Simulation summary

Crystal  Symmetry  System  Functional  Remark  Result
monoclinic HfO2  P21/c  S on O's site next to Sn on Hf's site, in its lowest form at each charge  HSE  not checked against measurements  ΔE^f (q = 0, hydrostatic, ΔV/V_0 = -1.5%) 146 meV; ΔE^f (q = 0, hydrostatic, ΔV/V_0 = +1.5%) -171 meV; change in defect formation energy at -2% biaxial strain in the (001) plane for charge state 0 436 meV; change in defect formation energy at +2% biaxial strain in the (001) plane for charge state 0 -424 meV; strain-induced shift in formation energy for charge state q = 0, uniaxial stress along [100], ε = -1% 32 meV; strain-induced shift in formation energy for charge state q = 0, uniaxial stress along [100], ε = +1% -38 meV
aluminum nitride (AlN)  -  nearest-neighbor Mg_Al–Mg_Al pair, most favourable atomic arrangement for each defect charge  HSE  not checked against measurements  formation energy relative to the unstrained crystal at -1.5% hydrostatic volume strain, charge -1, Fermi energy at the valence band edge 197 meV; formation energy relative to the unstrained crystal at +1.5% hydrostatic volume strain, charge -1, Fermi energy at the valence band edge -199 meV; change in defect formation energy at -2% biaxial strain in the (001) plane for charge state -1, with the Fermi level at the VBM 704 meV; change in defect formation energy at +2% biaxial strain in the (001) plane for charge state -1, with the Fermi level at the VBM -761 meV; strain-induced shift in formation energy for the lowest-energy defect orientation, uniaxial stress along [100], -1% strain, q = -1, E_F = E_VBM 129 meV; strain-induced shift in formation energy for the lowest-energy defect orientation, uniaxial stress along [100], +1% strain, q = -1, E_F = E_VBM -140 meV
α-aluminium oxide  -  nearest-neighbor La_Al–Y_Al pair, most favourable atomic arrangement for each defect charge  HSE  the supercell may bias an open shell's anisotropy; not checked against measurements  formation energy relative to the unstrained crystal at -1.5% hydrostatic volume strain, charge +1, Fermi energy at the valence band edge 721 meV; formation energy relative to the unstrained crystal at +1.5% hydrostatic volume strain, charge +1, Fermi energy at the valence band edge -707 meV; change in defect formation energy at -2% biaxial strain in the (001) plane for charge state +1, with the Fermi level at the VBM 2125 meV; change in defect formation energy at +2% biaxial strain in the (001) plane for charge state +1, with the Fermi level at the VBM -1782 meV; strain-induced shift in formation energy for the lowest-energy defect orientation, uniaxial stress along [100], -1% strain, q = +1, E_F = E_VBM 338 meV; strain-induced shift in formation energy for the lowest-energy defect orientation, uniaxial stress along [100], +1% strain, q = +1, E_F = E_VBM -365 meV
germanium (Ge)  -  nearest-neighbor V_Ge–V_Ge pair, most favourable atomic arrangement for each defect charge  HSE  the spin is unsure  ΔE^f (q = 0, hydrostatic, ΔV/V_0 = -1.5%) -200 meV; ΔE^f (q = 0, hydrostatic, ΔV/V_0 = +1.5%) 159 meV; change in defect formation energy at -2% biaxial strain in the (001) plane, most favorable orientation, charge state 0 -496 meV; change in defect formation energy at +2% biaxial strain in the (001) plane, most favorable orientation, charge state 0 153 meV; formation energy at -1% strain under [110] uniaxial stress relative to the unstrained crystal, charge state 0, energetically most favourable orientation -164 meV; formation energy at +1% strain under [110] uniaxial stress relative to the unstrained crystal, charge state 0, energetically most favourable orientation 11 meV
gallium(III) phosphide (GaP)  -  nearest-neighbor Cd_Ga–V_P pair, most favourable atomic arrangement for each defect charge  HSE  not checked against measurements  formation energy relative to the unstrained crystal at -1.5% hydrostatic volume strain, charge -1, Fermi energy at the valence band edge -108 meV; formation energy relative to the unstrained crystal at +1.5% hydrostatic volume strain, charge -1, Fermi energy at the valence band edge 89 meV; formation energy relative to the unstrained crystal at -2% biaxial strain in the (001) plane, most stable orientation, defect charge -1, Fermi energy at the valence band edge -423 meV; strain-induced shift in formation energy for the lowest-energy defect orientation, uniaxial stress along [110], -1% strain, q = -1, E_F = E_VBM -135 meV; strain-induced shift in formation energy for the lowest-energy defect orientation, uniaxial stress along [110], +1% strain, q = -1, E_F = E_VBM -62 meV
4H-silicon carbide  -  nearest-neighbor Mg_Si–V_C pair, most favourable atomic arrangement for each defect charge  HSE  not checked against measurements  ΔE^f (q = 0, hydrostatic, ΔV/V_0 = -1.5%) 86 meV; ΔE^f (q = 0, hydrostatic, ΔV/V_0 = +1.5%) -96 meV; change in defect formation energy at -2% biaxial strain in the (001) plane for charge state 0 166 meV; change in defect formation energy at +2% biaxial strain in the (001) plane for charge state 0 -292 meV; formation energy at -1% strain under [100] uniaxial stress relative to the unstrained crystal, charge state 0, energetically most favourable orientation 34 meV; formation energy at +1% strain under [100] uniaxial stress relative to the unstrained crystal, charge state 0, energetically most favourable orientation -68 meV
diamond cubic Si  Fd-3m  Se on Si's site next to Se on Si's site, in its lowest form at each charge  HSE  -  ΔE^f (q = 0, hydrostatic, ΔV/V_0 = -1.5%) 78 meV; ΔE^f (q = 0, hydrostatic, ΔV/V_0 = +1.5%) -79 meV; change in defect formation energy at -2% biaxial strain in the (001) plane, most favorable orientation, charge state 0 21 meV; formation energy at -1% strain under [110] uniaxial stress relative to the unstrained crystal, charge state 0, energetically most favourable orientation -7 meV; formation energy at +1% strain under [110] uniaxial stress relative to the unstrained crystal, charge state 0, energetically most favourable orientation -53 meV
gallium(III) arsenide (GaAs)  -  nearest-neighbor Be_Ga–Si_Ga pair, most favourable atomic arrangement for each defect charge  HSE  -  ΔE^f (q = 0, hydrostatic, ΔV/V_0 = -1.5%) -117 meV; ΔE^f (q = 0, hydrostatic, ΔV/V_0 = +1.5%) 111 meV; change in defect formation energy at -2% biaxial strain in the (001) plane, most favorable orientation, charge state 0 -184 meV; change in defect formation energy at +2% biaxial strain in the (001) plane, most favorable orientation, charge state 0 168 meV; formation energy at -1% strain under [110] uniaxial stress relative to the unstrained crystal, charge state 0, energetically most favourable orientation -44 meV; formation energy at +1% strain under [110] uniaxial stress relative to the unstrained crystal, charge state 0, energetically most favourable orientation 42 meV
alpha-quartz silicon dioxide  P3221, No. 154  nearest-neighbor B_Si–Ga_Si pair, most favourable atomic arrangement for each defect charge  HSE  the supercell may bias an open shell's anisotropy; not checked against measurements  formation energy relative to the unstrained crystal at -1.5% hydrostatic volume strain, charge -1, Fermi energy at the valence band edge -11 meV; formation energy relative to the unstrained crystal at +1.5% hydrostatic volume strain, charge -1, Fermi energy at the valence band edge 9 meV; change in defect formation energy at -2% biaxial strain in the (001) plane for charge state -1, with the Fermi level at the VBM -22 meV; change in defect formation energy at +2% biaxial strain in the (001) plane for charge state -1, with the Fermi level at the VBM -3 meV; strain-induced shift in formation energy for the lowest-energy defect orientation, uniaxial stress along [100], -1% strain, q = -1, E_F = E_VBM -31 meV; strain-induced shift in formation energy for the lowest-energy defect orientation, uniaxial stress along [100], +1% strain, q = -1, E_F = E_VBM -37 meV
zincblende boron nitride  -  nearest-neighbor Mg_B–V_N pair, most favourable atomic arrangement for each defect charge  HSE  not checked against measurements  formation energy relative to the unstrained crystal at -1.5% hydrostatic volume strain, charge -1, Fermi energy at the valence band edge 229 meV; formation energy relative to the unstrained crystal at +1.5% hydrostatic volume strain, charge -1, Fermi energy at the valence band edge -234 meV; formation energy relative to the unstrained crystal at -2% biaxial strain in the (001) plane, most stable orientation, defect charge -1, Fermi energy at the valence band edge 57 meV; formation energy relative to the unstrained crystal at +2% biaxial strain in the (001) plane, most stable orientation, defect charge -1, Fermi energy at the valence band edge -835 meV; strain-induced shift in formation energy for the lowest-energy defect orientation, uniaxial stress along [110], -1% strain, q = -1, E_F = E_VBM -31 meV; strain-induced shift in formation energy for the lowest-energy defect orientation, uniaxial stress along [110], +1% strain, q = -1, E_F = E_VBM -270 meV
alpha-quartz germanium oxide  P3121, No. 152  nearest-neighbor N_O–Y_Ge pair, most favourable atomic arrangement for each defect charge  HSE  the pair may not be bound; not checked against measurements  formation energy relative to the unstrained crystal at -1.5% hydrostatic volume strain, charge -2, Fermi energy at the valence band edge 47 meV; formation energy relative to the unstrained crystal at +1.5% hydrostatic volume strain, charge -2, Fermi energy at the valence band edge -50 meV; change in defect formation energy at -2% biaxial strain in the (001) plane for charge state -2, with the Fermi level at the VBM -49 meV; change in defect formation energy at +2% biaxial strain in the (001) plane for charge state -2, with the Fermi level at the VBM -48 meV; strain-induced shift in formation energy for the lowest-energy defect orientation, uniaxial stress along [100], -1% strain, q = -2, E_F = E_VBM -37 meV; strain-induced shift in formation energy for the lowest-energy defect orientation, uniaxial stress along [100], +1% strain, q = -2, E_F = E_VBM -27 meV
CuAu-I ordered In0.5Ga0.5As  P-4m2, No. 115  Te_As, alloy with ordered site occupancies, energetically preferred defect structure taken separately for each charge  HSE  not checked against measurements  formation energy relative to the unstrained crystal at -1.5% hydrostatic volume strain, charge +1, Fermi energy at the valence band edge 90 meV; formation energy relative to the unstrained crystal at +1.5% hydrostatic volume strain, charge +1, Fermi energy at the valence band edge -88 meV; change in defect formation energy at -2% biaxial strain in the (001) plane for charge state +1, with the Fermi level at the VBM 200 meV; change in defect formation energy at +2% biaxial strain in the (001) plane for charge state +1, with the Fermi level at the VBM -154 meV; strain-induced shift in formation energy for the lowest-energy defect orientation, uniaxial stress along tetragonal [100], -1% strain, q = +1, E_F = E_VBM 78 meV; strain-induced shift in formation energy for the lowest-energy defect orientation, uniaxial stress along tetragonal [100], +1% strain, q = +1, E_F = E_VBM -20 meV
beta-silicon nitride  -  nearest-neighbor Al_Si–C_Si pair, most favourable atomic arrangement for each defect charge  HSE  the supercell may bias an open shell's anisotropy; not checked against measurements  ΔE^f (q = 0, hydrostatic, ΔV/V_0 = -1.5%) -12 meV; ΔE^f (q = 0, hydrostatic, ΔV/V_0 = +1.5%) -1 meV; change in defect formation energy at -2% biaxial strain in the (001) plane for charge state 0 221 meV; change in defect formation energy at +2% biaxial strain in the (001) plane for charge state 0 -357 meV; formation energy at -1% strain under [100] uniaxial stress relative to the unstrained crystal, charge state 0, energetically most favourable orientation -64 meV; formation energy at +1% strain under [100] uniaxial stress relative to the unstrained crystal, charge state 0, energetically most favourable orientation -122 meV
cuprite (dicopper oxide)  -  nearest-neighbor Cl_O–Cl_O pair, most favourable atomic arrangement for each defect charge  HSE  the supercell may bias an open shell's anisotropy; not checked against measurements  formation energy relative to the unstrained crystal at -1.5% hydrostatic volume strain, charge +1, Fermi energy at the valence band edge 159 meV; formation energy relative to the unstrained crystal at -2% biaxial strain in the (001) plane, most stable orientation, defect charge +1, Fermi energy at the valence band edge 119 meV; strain-induced shift in formation energy for the lowest-energy defect orientation, uniaxial stress along [110], -1% strain, q = +1, E_F = E_VBM -19 meV; strain-induced shift in formation energy for the lowest-energy defect orientation, uniaxial stress along [110], +1% strain, q = +1, E_F = E_VBM -46 meV
rhombohedral LaAlO3  R-3c  Ca on La's site next to F on O's site, in its lowest form at each charge  HSE  rough, as the host's stress is far from linear; depends on the cell's size; not checked against measurements  ΔE^f (q = 0, hydrostatic, ΔV/V_0 = -1.5%) -30 meV; ΔE^f (q = 0, hydrostatic, ΔV/V_0 = +1.5%) 25 meV; change in defect formation energy at +2% biaxial strain in the (001) plane for charge state 0 423 meV
wurtzite ZnO  P63mc  Tc on Zn's site, in its lowest form at each charge  HSE  not checked against measurements  formation energy relative to the unstrained crystal at -1.5% hydrostatic volume strain, charge +3, Fermi energy at the valence band edge 228 meV; formation energy relative to the unstrained crystal at +1.5% hydrostatic volume strain, charge +3, Fermi energy at the valence band edge -229 meV; change in defect formation energy at -2% biaxial strain in the (001) plane for charge state +3, with the Fermi level at the VBM 481 meV; change in defect formation energy at +2% biaxial strain in the (001) plane for charge state +3, with the Fermi level at the VBM -536 meV; strain-induced shift in formation energy for the lowest-energy defect orientation, uniaxial stress along [100], -1% strain, q = +3, E_F = E_VBM 121 meV; strain-induced shift in formation energy for the lowest-energy defect orientation, uniaxial stress along [100], +1% strain, q = +3, E_F = E_VBM -25 meV